First-principles data

[r2SCAN meta-GGA] C2 In1 S1 Y4 in P-6m2: field gradient Vzz (S) = 1.92 ×10²¹ V/m², field gradient's asymmetry (S) = 0.00, quadrupole coupling size (S) = 3.22 MHz, highest NQR line (S) = 1.61 MHz
[r2SCAN+rVV10] Ag1 S3 Sb2 Te1 in R-3m: field gradient Vzz (Ag) = 12.9 ×10²¹ V/m², field gradient's asymmetry (Ag) = 0.00, field gradient Vzz (Te) = 14.9 ×10²¹ V/m², field gradient's asymmetry (Te) = 0.00, field gradient Vzz (S) = 1.12 ×10²¹ V/m², field gradient's asymmetry (S) = 0.65